First-principles data

* Fe2GaO9Sr3 in P-3m1: r2SCAN+U shear modulus μ 93.5 GPa, Young's modulus of elasticity 233 GPa, negative ratio of transverse to axial strain 0.25, crystallographic density D_x 5.72 g cm⁻³, bulk modulus B 153 GPa, A^U 0.07
* HfRhPtIn in F-43m: r²SCAN DOS at E_F 0.51 per eV per atom
* Na4O8Pt3 in R-3m: r2SCAN + spin-orbit coupling valence-band spin-splitting energy 0.00 meV, valence-band spin-splitting coefficient α 0.00 eV Å, conduction band spin-splitting energy 0.00 meV, spin-splitting strength α in the conduction band 0.00 eV Å
* AuScZn3 in Imm2: r²SCAN DOS at E_F 0.35 per eV per atom